LiAg$_2$Ge, thin (110)-oriented layer, with a thickness of about 9 Å
functional: LDA
workfunction: 4.50 eV

LiAl$_3$, thin (111)-oriented layer, with a thickness of about 12 Å
functional: PBE+D3
workfunction: 3.94 eV

(1 1 0)-oriented L10 MnGa surface [P4/mmm, tetragonal], 5.6 Å thin film
functional: LDA
workfunction: 4.70 eV

WMo4C5 [Amm2], (010) surface, 21.7 Å film
functional: PBEsol
workfunction: 4.32 eV

TiFe [Pm-3m], (110) surface, 4.1 Å film
functional: r2SCAN+rVV10
workfunction: 4.39 eV

TaVS$_5$ [Pmm2, orthorhombic], atomically thin sheet, 1-layer
functional: optB88-vdW
remark: doubtful
workfunction: 5.77 eV

(11$\bar{2}$0)-oriented WSiC$_2$ surface [P3m1, trigonal], 6.2 Å thin film
functional: PBE
workfunction: 4.85 eV

GaSe, neutral vacancy on the gallium sublattice (VGa) (site 1 of 3) in a sheet, 36 atoms per supercell
functional: PBE
remark: doubtful
workfunction: 5.38 eV

LiZn, thin (111)-oriented layer, ≈11 Å thick, Li → Cd substitution at the outermost Li sites
functional: PBE
workfunction: 3.94 eV

FeC$_2$N$_2$S$_2$ [C2/m, monoclinic], atomically thin sheet, N = 2 layers
functional: PBEsol
workfunction: 5.06 eV

(1 1 1)-oriented L12 La$_3$In surface, 11.7 Å thin film
functional: PBE
workfunction: 3.05 eV

(0 1 0)-oriented ordered WGe$_{0.5}$Si$_{1.5}$ surface [Amm2, orthorhombic], 9.2 Å thin film
functional: PBE
workfunction: 4.39 eV

(1 0 0)-oriented CoAuAs$_2$S$_2$ surface [P2$_1$, monoclinic], 11.8 Å thin film
functional: PBE
workfunction: 4.87 eV

(0 0 1)-oriented marcasite FeTe$_2$ surface [Pnnm, orthorhombic], 9.6 Å thin film
functional: r²SCAN
remark: doubtful
workfunction: 4.89 eV

(1 1 0)-oriented TiTaGe$_2$Si$_2$ surface [F222, orthorhombic], 8.5 Å thin film
functional: PBEsol
workfunction: 4.25 eV

(11$\bar{2}$0)-oriented WC-type NbN surface, 5.9 Å thin film
functional: PBE
workfunction: 3.96 eV
experiment: NbN (phase not stated): work function = 3.92 eV